Simulation summary

With LDA, we obtain for Ga₅Al₃Te₃Se₅ (No. 156) (pressurized to 0.5 GPa) an electron band mass of 0.37 mₑ. With PBEsol, we obtain for scheelite-type YVO4 (I41/a) (remark: doubtful) an electron band mass of 2.98 mₑ. With MS-B86bl, we obtain for Hf2Mn4Al3 (P-3m1) (spins alternating (11-20) planes) a DOS within ~0.4 eV of E_F of 0.687 states/eV per atom and a max. atomic spin moment m_s of 1.816 μB. With HSE06, we obtain for CaAg2SnS4 (I-42m) a calculated smallest direct gap of 2.166 eV and a direction-averaged hole mass m_h (harmonic mean) of 0.641 mₑ. Calculations on NbCr₄Mo₅ (No. 123) with r2SCAN yield a calculated band gap E_g of 0.00 eV. Calculations on PdPt₃Ga₈ (No. 221) with SevenNet-l3i5 (machine-learned potential) yield an incompressibility of 92 GPa. With PBEsol, we obtain for K₂BrI (No. 123) (remark: without LO-TO splitting) a highest optical phonon frequency at Γ of 134 1/cm. With r2SCAN, we obtain for SrBaO4 (C2/m) a direction-averaged hole mass m_h (harmonic mean) of 2.976 mₑ, a G_H of 43.43 GPa, a Young's modulus E in the Hill approximation of 110.5 GPa, a ν_VRH of 0.272 and a longitudinal acoustic velocity (polycrystalline average) of 5.147 km/s.